Computed values

Within r2SCAN+rVV10//rev-vdW-DF2, the SiH-covered Si-terminated TiSi(210) surface (cell axes b < c < a) (simulation cell of 0.97 nm² in the surface plane) (remark: not checked against measurements) is found to have an average formation energy per adsorbate with respect to SiH4 and H2 gases, 1.0 adsorbates/nm² of -0.03 eV, an average formation energy per adsorbate with respect to SiH4 and H2 gases, 4.1 adsorbates/nm² of -0.43 eV, an average formation energy per adsorbate with respect to SiH4 and H2 gases, 6.2 adsorbates/nm² of -0.42 eV, an average formation energy per adsorbate with respect to SiH4 and H2 gases, 8.2 adsorbates/nm² of -0.41 eV, an average formation energy per adsorbate with respect to SiH4 and H2 gases, 10.3 adsorbates/nm² of -0.39 eV and an average formation energy per adsorbate with respect to SiH4 and H2 gases, 12.3 adsorbates/nm² of -0.34 eV.
Within ωB97M-V/SMD//B3LYP-D4 with no outer waters, the aqueous conversion of [Si(C2H4NO2)2(OH)4]²⁻ (octahedral, singlet, ligand bound by 2 amine N) to [SiO(C2H4NO2)2(OH)2]²⁻ (trigonal bipyramidal, singlet, ligand bound by 2 amine N) (balanced by liquid water; ligand, in any protonation state: glycinate) (remark: not checked against measurements) is found to have a standard Gibbs free energy change at 25 °C of 7.7 kJ/mol.
Intact adsorbed acetic acid on distorted cubic TaN(100) without adsorbates (adsorbed at an areal density of 0.65/nm²) was studied in r2SCAN on r2SCAN+rVV10 geometries (remark: the thin slab distorts; the surface is metastable, as it has a lower form; at best metastable, as a reacted form is lower), where its surface work function in the presence of the adsorbate equals 3.11 eV.
Within scalar-relativistic MP2, an isolated pair of neutral O and Ne atoms (lowest electronic state found, relative to the separate atoms) (remark: not checked against measurements) is found to have an energy relative to the separated atoms at R = 0.07 Å of 10410.0 eV, an energy relative to the separated atoms at R = 0.1 Å of 6187.3 eV, an energy relative to the separated atoms at R = 0.125 Å of 4335.9 eV, an energy relative to the separated atoms at R = 0.15 Å of 3187.2 eV, an energy relative to the separated atoms at R = 0.2 Å of 1920.0 eV and an energy relative to the separated atoms at R = 0.25 Å of 1263.1 eV.
Within r2SCAN, Mo at the Σ5 (001) twist grain boundary in fcc Rh (segregation site: most open Rh, boundary area per solute atom = 0.72 nm²) (remark: this method missed its lab check) is found to have a segregation energy from substitutional solution in bulk rhodium (negative when the solute is bound) of 0.31 eV.
the gas-phase ligand exchange Cu(dmap)2 + BH3 → CuH(dmap) + BH2OCH(CH2N(CH3)2)(CH3) (dmap: 1-dimethylamino-2-propoxide) was studied in PBE0-D3(BJ)//ωB97X-D3(BJ) (remark: not checked against measurements), where its transition-state enthalpy at 298 K (relative to the separated reactants, doublet path, step 1 of 2) equals -147.1 kJ/mol.
Within LAK ΔSCF on r2SCAN geometries, the nearest metal to an H on metal at an O vacancy holding two H (charge 0) in In-Ga-Zn oxide (amorphous, 2:1:1 metal atomic ratio) (remark: not checked against measurements; a learned potential made the glass; some sites include a lasting rearrangement of the glass) is found to have an In 3d binding energy minus its mean over In atoms in the defect-free film, highest of 5 sites where the atom in question is In of 0.64 eV and a 1σ of the In 3d CLS (N = 5 sites with In as that atom) of 0.21 eV.
Mn in place of Al at the Σ = 5 (310) symmetric tilt grain boundary (tilt axis [001]) in θ-CuAl2 (replacing aluminum 1.5 Å from the grain-boundary plane, one solute atom for every 0.91 nm²) was studied in r2SCAN (remark: not checked against measurements), where its E_seg relative to a substitutional site in bulk CuAl2 (negative if bound) equals -0.12 eV.
the gas-phase protolysis SiH3N(CH3)2 + CH3OH → SiH2(N(CH3)2)(OCH3) + H2 was studied in PW6B95-D3(BJ)//ωB97X-D3(BJ) (remark: the same calculation in ωB97M-V missed its lab check on activation energies), where its ΔH‡ (298 K, singlet path, vs. separated reactants) equals 108.5 kJ/mol.
A Ga atom (bonded to 4 O; 3.66 Å from the defect) at interstitial H (charge -1; as a hydroxyl; nearest metals In at 2.7 Å, In at 2.7 Å, In at 2.7 Å, Ga at 2.8 Å and In at 3.2 Å) in a-InGaO (In:Ga = 3:1) was studied in r2SCAN (remark: such values missed their lab check; a learned potential made the glass; metals trap two of the electrons, and in HSE06 such forms are almost never as stable as charge +1; includes a lasting rearrangement of the glass), where its nuclear quadrupole coupling constant C_Q of ⁷¹Ga equals -17.2 MHz and its quadrupole asymmetry parameter η equals 0.55.
An O atom (bonded to 2 Si at 1.67 to 1.68 Å and 1 In at 2.34 Å; 5.4 Å from the defect's centre; 2.9 Å into the amorphous SiO2 from the interface) at an O vacancy (charge +2; 1.3 Å into the amorphous InGaZnO4 from the interface) in a stack of all-amorphous SiO2-on-InGaZnO4 stack was studied in HSE06 (remark: one small model of the interface; includes a wider rearrangement of the stack; atoms move off their sites), where its IAO partial charge on O in the ground state equals -0.88 e.
An O atom (bonded to 1 In, 1 Ga and 1 Zn at 1.78 to 2.31 Å) in reduced-density amorphous InGaZnO4 (ρ = 5.24 g cm⁻³) (pristine structure from quench run 4) was studied in HSE06 on r2SCAN geometries (remark: such values missed their lab check; a learned potential made the glass), where its NQCC C_Q for ¹⁷O equals 5.33 MHz.
Within r2SCAN+rVV10, the reaction N-InMe2* + NH3 + NH3 → N-InMe(NH2)* + CH4 + NH3 (co-reactant's ligand exchange; following N-H* + InMe3 → N-InMe2* + CH4; the grafted In is bonded to one N and two NH2 of the surface) on β-Si3N4(0001), surface coverage 6.0 NH2 nm⁻² and 6.0 NH nm⁻² (1.50 nm² slab cell) (remark: not checked against measurements) is found to have a co-adsorption energy of the two molecules in the initial state, with negative values meaning binding of -0.79 eV, a reaction energy after desorption of the gaseous product, relative to the separated reactants of -0.57 eV, a reaction energy from separated reactants to separated products, best site found of -0.70 eV, a reaction energy from separated reactants to adsorbed products, before desorption of -1.26 eV and an overall ΔE for desorbing the two volatile by-products of 0.68 eV.
An O atom (bonded to Mo, and to 2 Mo of the surface) of intact adsorbed MoO2Cl2 on Mo(110) slab with a p(2×1) array of O adatoms in threefold-coordinated hollows (½ monolayer) (adsorbed at an areal density of 0.89/nm²) was studied in r2SCAN+rVV10 (remark: partly dissociated, with a bond stretched by over 18%), where its d_O-Mo equals 1.79 Å, its shortest O(adsorbate)–Mo(surface) bond length equals 2.17 Å, its max. O-Mo bond length (adsorbate-substrate) equals 2.49 Å and its height along the surface normal, measured from the adsorbate-free slab's topmost heavy atom equals 0.8 Å.
Ethanol adsorbed on OH-terminated a-WO3 (4.1 OH/nm²) as a model for tungsten native oxide (surface cell area 1.46 nm², p = 10 Pa) was studied in transition-state theory on ωB97M-V//r2SCAN+rVV10 (remark: not checked against measurements; one patch of a glass that a learned potential made), where its log10(equilibrium coverage) of the molecularly adsorbed species at 250 °C, as a fraction of sites and with reactions neglected equals -6.0.
the reaction between Si(CH3)3(OSiH3) and H2SO4 in aqueous solution giving Si(CH3)3(OS(O)2(OH)) and SiH3(OH) (1 molar in pure water, molecules treated as undissociated, explicit solvent omitted) was studied in r2SCAN-D4/SMD//B3LYP-D4 (remark: checked against only a few measurements), where its change in Gibbs energy on reaction at 25 °C equals -1.0 kJ/mol.